According to HSE06, the XPS Sn 3d5/2 signal of ordered Sn$_{0.75}$Ge$_{0.25}$O$_2$ (Immm) has a binding energy from the valence band top of 481.16 eV.
At the HSE06 level, the XPS Al 2p3/2 signal of hexagonal Al$_4$SiC$_4$ shows a binding energy from the valence band top of 72.19 eV.